Simulation summary

r2SCANh gives Sr7MgNb16O32 (Cm) an enthalpy of formation of -2.87 eV atom⁻¹. DFT (r2SCAN) gives Nb3GaC (Cmcm) an enthalpy of formation of -0.58 eV atom⁻¹. DFT (r2SCAN) gives ZrTiMo (I4mm) an enthalpy of formation of 0.00 eV atom⁻¹. DFT (r2SCAN) gives dolomite-type SrMg(CO3)2 an enthalpy of formation of -2.33 eV atom⁻¹.